Simulation summary

According to r2SCAN+rVV10, trigonal AgMgBeAlTe$_{4}$ in P3m1 has a bulk modulus B of 47 GPa.
According to r2SCAN+rVV10, Be2SnGeP4 in P2221 has a bulk modulus B of 86 GPa.
At the DFT-PBEsol level, cubic Bi$_{2}$Ru$_{2}$O$_{7}$ in Fd$\bar{3}$m shows a bulk modulus B of 194 GPa.
At the DFT-r2SCAN level, monoclinic ScTi$_{4}$N$_{4}$ in P2/c shows a bulk modulus B of 220 GPa.
At the r2SCAN+U level, ilmenite NiTiO$_{3}$ in R$\bar{3}$ shows a bulk modulus B of 201 GPa.
At the DFT-r2SCAN level, cubic RuP in P2$_{1}$3 shows a bulk modulus B of 152 GPa.
According to r2SCAN+rVV10, monoclinic K$_{3}$SnTe$_{3}$ in C2/m has a bulk modulus B of 16 GPa.
At the DFT-r2SCAN level, Ga2Ge2O7 in C2/c shows a bulk modulus B of 105 GPa.
At the r2SCAN+rVV10 level, orthorhombic MnCr$_{2}$O$_{5}$ in Cmcm shows a bulk modulus B of 199 GPa.
At the DFT-r2SCAN level, orthorhombic Ba$_{2}$Au$_{2}$Ge in Cmcm shows a bulk modulus B of 38 GPa.
According to r2SCAN+rVV10, orthorhombic Be$_{6}$BPO$_{4}$N$_{4}$ in Pnma has a bulk modulus B of 247 GPa.
According to DFT-PBEsol, Li18BeZn5P3 in P31m has a bulk modulus B of 42 GPa.
According to r2SCAN+rVV10, GaAs has a bulk modulus B of 75 GPa. In the lab, it shows a bulk modulus of 76.9 GPa.
At the DFT-r2SCAN level, tetragonal KAlSi in P4/nmm shows a bulk modulus B of 27 GPa.
According to DFT-r2SCAN, Sr11Ge4N6 in P4/nbm has a bulk modulus B of 47 GPa.
According to DFT-r2SCAN, hexagonal YAl$_{2}$ in P6$_{3}$/mmc has a bulk modulus B of 84 GPa. In experiments on YAl2 (Fd-3m), the bulk modulus is 80 GPa.
According to r2SCAN+rVV10, cubic Mg$_{2}$Ti$_{3}$Se$_{8}$ in P2$_{1}$3 has a bulk modulus B of 51 GPa.
According to DFT-r2SCAN, triclinic Sr$_{16}$AuHf$_{15}$O$_{48}$ in P$\bar{1}$ has a bulk modulus B of 165 GPa.
At the r2SCAN+rVV10 level, rhombohedral HgCdTeS in R3m shows a bulk modulus B of 50 GPa.
According to DFT-r2SCAN, rhombohedral Ti$_{2}$MoReRh$_{2}$C$_{3}$ in R3m has a bulk modulus B of 279 GPa.
According to r2SCAN+U+rVV10, triclinic Mo$_{9}$O$_{23}$F$_{8}$ in P1 has a bulk modulus B of 26 GPa.
At the DFT-r2SCAN level, BeInAlSiN4 in Pc shows a bulk modulus B of 197 GPa.
At the DFT-PBEsol level, Mn6ZnB6 in Cmmm shows a bulk modulus B of 255 GPa.
At the r2SCAN+rVV10 level, GdAg14Cd6GaSn6Te14Se14 in C2 shows a bulk modulus B of 44 GPa.
According to r2SCAN+rVV10, triclinic CaFe$_{4}$(AsO$_{4}$)$_{2}$(SO$_{4}$)$_{4}$ in P$\bar{1}$ has a bulk modulus B of 59 GPa.
According to r2SCAN+rVV10, rhombohedral Sr$_{3}$SnTe$_{4}$ in R3m has a bulk modulus B of 32 GPa.
According to r2SCAN+rVV10, orthorhombic Dy$_{2}$NCl$_{3}$ in Pbcn has a bulk modulus B of 72 GPa.
At the r2SCAN+U+rVV10 level, TcCuAsO7 in #2 shows a bulk modulus B of 58 GPa.
According to DFT-r2SCAN, Mn40Fe15P in P1 has a bulk modulus B of 89 GPa.
According to DFT-r2SCAN, RhIrGe2 in Pmn21 has a bulk modulus B of 176 GPa.
At the DFT-r2SCAN level, trigonal KBiSi$_{2}$O$_{4}$ in P$\bar{3}$m1 shows a bulk modulus B of 35 GPa.
According to r2SCAN+rVV10, rhombohedral FeZr$_{6}$Br$_{12}$ in R$\bar{3}$ has a bulk modulus B of 30 GPa.